Calculated properties

1. orthorhombic VMnO<sub>3</sub> (Cmcm, orthorhombic): r2SCAN+U density 3.45 g/cm³